Computed values

Al on Zr's site near the interface of amorphous ZrO2 on amorphous Al2O3, 1.3 Å into the amorphous ZrO2 from interface 1, at a site bonded to 7 O, Fermi level at the VBM of amorphous ZrO2, against fcc Al and hcp Zr / r²SCAN (remark: one site in one model; not converged with the cell's size; not checked against measurements) / defect formation energy in charge state +2: 2.69 eV / defect formation energy in charge state +1: 2.97 eV / defect formation energy in charge state 0: 4.43 eV
a Si vacancy near the interface of nitrided SiO2 on the polar faces of 4H-SiC, 3.8 Å into the 4H-SiC from interface 2, the C face, (000-1), of 4H-SiC against nitrided SiO2, at a site bonded to 4 C, Fermi level at the VBM of 4H-SiC, against Si / r²SCAN (remark: one site in one model; the defect moves or rebonds away from this site; not checked against measurements) / defect formation energy in charge state 0: 7.31 eV
Al(CH3CH(CH2)CH3)F adsorbed on Al/Ru-terminated RuAl(110) / r²SCAN+rVV10//rev-vdW-DF2 (remark: the same calculation in rev-vdW-DF2 missed its lab check; the slab's lower magnetic state isn't used) / E_f (vs. Al(s), CH4(g), HF(g), H2(g)): -0.59 eV
substitutional In on the As site near the In-terminated InAs(001) surface covered with HfO2, 8.2 Å into the InAs from interface 1, the upper cation-terminated (001) face of InAs against HfO2, at a site bonded to 4 In, Fermi level at the VBM of InAs, against tetragonal In and grey As / HISS (remark: one site in one model; includes a wider rearrangement of the stack; a hybrid's energy for a metal is a doubtful reference; not checked against measurements) / defect formation energy in charge state +3: 2.56 eV
Zr(cyclo[CCHCHCHCH])(N(CH3)2)3 adsorbed on Al-terminated D023-ZrAl3(110) / rev-vdW-DF2 (remark: this method missed its lab check) / E_f (vs. Zr(s), CH4(g), NH3(g), H2(g)): 7.29 eV
Rh(CO) adsorbed on a MnP-type RhSi(011) slab (axes b < a < c), Si-terminated and precovered with 2.5 Cl per nm², 1.58 nm² cell / optB88-vdW//rev-vdW-DF2 (remark: the same calculation in rev-vdW-DF2 missed its lab check on clean surfaces) / E_f (vs. Rh(s), CH4(g), H2O(g), H2(g)): 1.14 eV / change in adsorption energy relative to the clean surface (positive = weaker binding): -0.07 eV
CCH2CHCHCH ring adsorbed on Hf/N-terminated HfN(100) / rev-vdW-DF2 (remark: this method missed its lab check) / formation energy with CH4(g) and H2(g) as reference states: 5.33 eV
vacant Ga site near the interface of pseudomorphic Al0.5Ga0.5N on GaN(0001), 6.0 Å into the Al0.5Ga0.5N from interface 2, the N face, (000-1), of GaN against Al0.5Ga0.5N, at a site bonded to 4 N, Fermi level at the VBM of GaN, against α-Ga / r²SCAN (remark: one site in one model; the defect moves or rebonds away from this site; not converged with the cell's size; not checked against measurements) / defect formation energy in charge state +4: 8.93 eV